Relaxed structures from a DFT study of MeOH adsorbed on GaN(0001), with three Cl for every four top Ga atoms

They can include metastable forms and reference structures, such as a clean host or a free molecule. Learned potentials proposed many of the starting structures, and made any amorphous part.

A slab (CCl9Ga48H13N48O), relaxed in r2SCAN+rVV10 with the first 57 atoms held:
120
Lattice="11.0056 0 0 -5.5028 9.5311 0 0 0 29" pbc="T T F"
H 1.829 0.009 5
H -0.906 1.589 5
H 1.829 3.167 5
H 7.332 3.187 5
H 4.597 4.766 5
H 7.332 6.345 5
H 1.829 6.364 5
H -0.906 7.943 5
H 1.829 9.522 5
N 7.339 0.003 6.02
N 4.586 1.589 5.954
N 10.085 1.589 6.02
N 1.836 3.18 6.02
N 7.339 3.174 6.02
N -0.917 4.766 5.954
N 4.582 4.766 6.02
N -3.667 6.357 6.02
N 1.836 6.351 6.02
N -0.921 7.943 6.02
N 4.586 7.943 5.954
N -3.667 9.528 6.02
Ga 3.708 0.068 6.603
Ga 0.917 1.589 6.639
Ga 6.341 1.589 6.603
Ga 3.708 3.109 6.603
Ga -1.795 3.245 6.603
Ga 0.838 4.766 6.603
Ga 6.42 4.766 6.639
Ga -1.795 6.286 6.603
Ga 3.708 6.422 6.603
Ga 0.917 7.943 6.639
Ga 6.341 7.943 6.603
Ga 3.708 9.463 6.603
N 3.668 0 8.56
N 9.171 0 8.56
N 0.917 1.589 8.56
N 6.42 1.589 8.56
N -1.834 3.177 8.56
N 3.668 3.177 8.56
N 0.917 4.766 8.56
N 6.42 4.766 8.56
N -1.834 6.354 8.56
N 3.668 6.354 8.56
N -4.586 7.943 8.56
N 0.917 7.943 8.56
Ga 1.834 0 9.198
Ga 7.337 0 9.198
Ga -0.917 1.589 9.198
Ga 4.586 1.589 9.198
Ga 1.834 3.177 9.198
Ga 7.337 3.177 9.198
Ga -0.917 4.766 9.198
Ga 4.586 4.766 9.198
Ga -3.668 6.354 9.198
Ga 1.834 6.354 9.198
Ga -0.917 7.943 9.198
Ga 4.586 7.943 9.198
N 1.842 0.002 11.144
N 7.311 0.017 11.128
N 4.576 1.579 11.143
N 10.085 1.582 11.147
N 1.83 3.184 11.145
N 7.364 3.199 11.149
N 4.592 4.731 11.148
N -0.904 4.762 11.145
N 1.861 6.367 11.127
N 7.304 6.367 11.147
N -0.919 7.912 11.126
N 4.582 7.957 11.143
Ga 9.137 0.002 11.78
Ga 0.918 1.589 11.781
Ga 6.41 1.626 11.775
Ga 3.655 3.149 11.821
Ga -1.804 3.179 11.823
Ga 0.935 4.794 11.78
Ga 6.421 4.766 11.817
Ga -1.863 6.33 11.77
Ga 3.705 6.343 11.769
Ga 0.917 7.942 11.751
Ga 6.403 7.969 11.82
Ga -1.818 9.502 11.778
N 9.064 0.015 13.726
N 0.918 1.59 13.707
N 6.393 1.675 13.703
N 0.982 4.849 13.726
N -1.899 6.293 13.697
N 3.755 6.333 13.697
N 0.918 7.939 13.676
N -1.792 9.43 13.72
N 3.633 3.103 13.795
N -1.752 3.184 13.802
N 6.422 4.767 13.769
N 6.374 8.014 13.791
Ga 7.223 0.038 14.339
Ga 1.926 6.431 14.332
Ga -0.894 7.826 14.331
Ga 1.87 0.044 14.398
Ga 10.11 1.536 14.395
Ga 1.782 3.185 14.397
Ga 7.38 3.203 14.409
Ga 4.588 4.713 14.395
Ga -0.833 4.807 14.437
Ga 7.289 6.384 14.407
Ga 4.513 8 14.439
Ga 4.57 1.491 14.451
Cl 5.999 0.321 16.247
Cl -0.538 6.571 16.244
Cl 2.817 7.36 16.247
Cl 10.454 0.331 16.302
Cl 2.777 0.934 16.294
Cl 0.594 3.491 16.314
Cl 7.785 3.223 16.547
Cl 4.37 4.371 16.533
Cl 7.057 6.752 16.535
H 5.332 2.583 18.231
O 4.866 1.865 18.672
H 3.051 2.909 18.743
C 3.779 2.419 19.4
H 3.285 1.59 19.905
H 4.115 3.136 20.156

A slab (CCl9Ga48H13N48O), relaxed in r2SCAN+rVV10 with the first 57 atoms held:
120
Lattice="11.0056 0 0 -5.5028 9.5311 0 0 0 29" pbc="T T F"
H 1.829 0.009 5
H -0.906 1.589 5
H 1.829 3.167 5
H 7.332 3.187 5
H 4.597 4.766 5
H 7.332 6.345 5
H 1.829 6.364 5
H -0.906 7.943 5
H 1.829 9.522 5
N 7.339 0.003 6.02
N 4.586 1.589 5.954
N 10.085 1.589 6.02
N 1.836 3.18 6.02
N 7.339 3.174 6.02
N -0.917 4.766 5.954
N 4.582 4.766 6.02
N -3.667 6.357 6.02
N 1.836 6.351 6.02
N -0.921 7.943 6.02
N 4.586 7.943 5.954
N -3.667 9.528 6.02
Ga 3.708 0.068 6.603
Ga 0.917 1.589 6.639
Ga 6.341 1.589 6.603
Ga 3.708 3.109 6.603
Ga -1.795 3.245 6.603
Ga 0.838 4.766 6.603
Ga 6.42 4.766 6.639
Ga -1.795 6.286 6.603
Ga 3.708 6.422 6.603
Ga 0.917 7.943 6.639
Ga 6.341 7.943 6.603
Ga 3.708 9.463 6.603
N 3.668 0 8.56
N 9.171 0 8.56
N 0.917 1.589 8.56
N 6.42 1.589 8.56
N -1.834 3.177 8.56
N 3.668 3.177 8.56
N 0.917 4.766 8.56
N 6.42 4.766 8.56
N -1.834 6.354 8.56
N 3.668 6.354 8.56
N -4.586 7.943 8.56
N 0.917 7.943 8.56
Ga 1.834 0 9.198
Ga 7.337 0 9.198
Ga -0.917 1.589 9.198
Ga 4.586 1.589 9.198
Ga 1.834 3.177 9.198
Ga 7.337 3.177 9.198
Ga -0.917 4.766 9.198
Ga 4.586 4.766 9.198
Ga -3.668 6.354 9.198
Ga 1.834 6.354 9.198
Ga -0.917 7.943 9.198
Ga 4.586 7.943 9.198
N 1.827 0.014 11.139
N 7.331 0.007 11.131
N 10.08 1.601 11.13
N 4.592 4.753 11.143
N 7.346 6.325 11.134
N 1.834 6.363 11.146
N 4.592 7.937 11.111
N -0.933 7.953 11.142
N 4.588 1.579 11.166
N 1.834 3.187 11.152
N 7.33 3.172 11.15
N -0.897 4.766 11.155
Ga 6.428 7.926 11.727
Ga 3.672 9.524 11.732
Ga 3.65 0.003 11.822
Ga 0.899 1.605 11.782
Ga 6.424 1.585 11.825
Ga -1.842 3.19 11.796
Ga 3.668 3.169 11.812
Ga 0.933 4.778 11.83
Ga 6.418 4.75 11.819
Ga -1.824 6.349 11.793
Ga 3.684 6.354 11.761
Ga 0.903 7.959 11.77
N 6.433 7.902 13.64
N 3.692 9.505 13.648
N 0.867 1.62 13.719
N -1.84 3.201 13.739
N -1.819 6.351 13.732
N 3.715 6.372 13.694
N 0.889 7.986 13.693
N 3.6 0.001 13.802
N 6.437 1.561 13.799
N 3.667 3.165 13.755
N 6.423 4.736 13.776
N 0.966 4.818 13.822
Ga 10.037 1.578 14.35
Ga -3.653 6.354 14.329
Ga 1.89 6.452 14.331
Ga 4.624 7.97 14.324
Ga -3.772 9.529 14.328
Ga 4.574 1.58 14.438
Ga 1.839 3.172 14.444
Ga -0.903 4.78 14.426
Ga 4.572 4.763 14.399
Ga -0.928 7.946 14.414
Ga 1.905 9.502 14.386
Ga 7.354 3.143 14.46
Cl 8.683 1.362 16.209
Cl 2.546 7.753 16.163
Cl -5.143 9.239 16.175
O 6.936 3.675 16.3
H 6.934 4.67 16.332
Cl 1.699 2.735 16.548
Cl 4.191 5.001 16.523
Cl -3.744 6.508 16.522
Cl -0.719 7.84 16.548
Cl 4.746 1.502 16.578
Cl -0.961 4.565 16.568
C 7.062 3.306 17.706
H 6.844 2.254 17.808
H 8.068 3.543 18.045
H 6.311 3.891 18.234

A slab (Cl9Ga48H9N48), relaxed in r2SCAN+rVV10 with the first 57 atoms held:
114
Lattice="11.0056 0 0 -5.5028 9.5311 0 0 0 29" pbc="T T F"
H 1.829 0.009 5
H -0.906 1.589 5
H 1.829 3.167 5
H 7.332 3.187 5
H 4.597 4.766 5
H 7.332 6.345 5
H 1.829 6.364 5
H -0.906 7.943 5
H 1.829 9.522 5
N 7.339 0.003 6.02
N 4.586 1.589 5.954
N 10.085 1.589 6.02
N 1.836 3.18 6.02
N 7.339 3.174 6.02
N -0.917 4.766 5.954
N 4.582 4.766 6.02
N -3.667 6.357 6.02
N 1.836 6.351 6.02
N -0.921 7.943 6.02
N 4.586 7.943 5.954
N -3.667 9.528 6.02
Ga 3.708 0.068 6.603
Ga 0.917 1.589 6.639
Ga 6.341 1.589 6.603
Ga 3.708 3.109 6.603
Ga -1.795 3.245 6.603
Ga 0.838 4.766 6.603
Ga 6.42 4.766 6.639
Ga -1.795 6.286 6.603
Ga 3.708 6.422 6.603
Ga 0.917 7.943 6.639
Ga 6.341 7.943 6.603
Ga 3.708 9.463 6.603
N 3.668 0 8.56
N 9.171 0 8.56
N 0.917 1.589 8.56
N 6.42 1.589 8.56
N -1.834 3.177 8.56
N 3.668 3.177 8.56
N 0.917 4.766 8.56
N 6.42 4.766 8.56
N -1.834 6.354 8.56
N 3.668 6.354 8.56
N -4.586 7.943 8.56
N 0.917 7.943 8.56
Ga 1.834 0 9.198
Ga 7.337 0 9.198
Ga -0.917 1.589 9.198
Ga 4.586 1.589 9.198
Ga 1.834 3.177 9.198
Ga 7.337 3.177 9.198
Ga -0.917 4.766 9.198
Ga 4.586 4.766 9.198
Ga -3.668 6.354 9.198
Ga 1.834 6.354 9.198
Ga -0.917 7.943 9.198
Ga 4.586 7.943 9.198
N 1.801 0.017 11.147
N 7.365 0.01 11.129
N -0.919 1.602 11.142
N 4.581 1.558 11.131
N 1.843 3.175 11.145
N 7.311 3.199 11.129
N -0.923 4.757 11.147
N 4.578 4.756 11.142
N -3.642 6.372 11.148
N 1.828 6.366 11.145
N -0.902 7.94 11.142
N 4.589 7.909 11.149
Ga 6.42 1.589 11.748
Ga 0.901 1.615 11.823
Ga 3.686 3.148 11.78
Ga 9.136 3.178 11.78
Ga 0.916 4.766 11.773
Ga 6.411 4.804 11.78
Ga 3.654 6.328 11.817
Ga -1.804 6.356 11.818
Ga -4.586 7.943 11.811
Ga 0.934 7.973 11.786
Ga -1.863 9.506 11.773
Ga 3.706 9.52 11.773
N 6.42 1.589 13.679
N 3.711 3.079 13.726
N 9.063 3.189 13.726
N 0.917 4.766 13.703
N 6.393 4.854 13.708
N 0.981 8.03 13.73
N -1.899 9.466 13.702
N 3.757 9.512 13.703
N 0.872 1.66 13.792
N 3.628 6.28 13.787
N -1.752 6.358 13.789
N -4.585 7.943 13.764
Ga 7.43 0.079 14.335
Ga 4.607 1.47 14.332
Ga 7.223 3.218 14.336
Ga 1.784 0.026 14.406
Ga 10.019 1.647 14.445
Ga 1.869 3.222 14.39
Ga -0.898 4.715 14.39
Ga 4.568 4.678 14.446
Ga -3.622 6.385 14.408
Ga 1.779 6.363 14.393
Ga 4.587 7.887 14.403
Ga -0.835 7.975 14.444
Cl 4.951 0.247 16.255
Cl 8.313 0.988 16.258
Cl -0.555 3.494 16.296
Cl 5.994 3.52 16.258
Cl 2.756 4.129 16.295
Cl 0.552 6.671 16.298
Cl 1.527 0.393 16.532
Cl -3.173 6.417 16.533
Cl 4.395 7.476 16.529
